First-principles data

ordered Cd0.5Zn0.5Se (space group Cm) by r2SCAN + SOC -> undoped Seebeck coefficient (best conducting, 900 K) -475 μV/K, undoped Seebeck coefficient (second, 900 K) -552 μV/K, undoped Seebeck coefficient (third, 900 K) -536 μV/K
FeO (space group C2/c), at 600 K by r2SCAN+U -> lattice thermal conductivity 4.6 W/(m K), isotopically pure lattice thermal conductivity 4.6 W/(m K), lattice thermal conductivity in 100 nm grains 3.8 W/(m K), lattice thermal diffusivity 1.2 mm²/s, isochoric heat capacity 3.84 MJ/(m³ K), heat capacity weighted anharmonic linewidth percent of frequency 8.0